Crystal; Symmetry; System; Functional; Compression modulus [GPa]
tin antimonide; Fm-3m; with the lattice vectors of SnAs; PBE+rVV10L; 129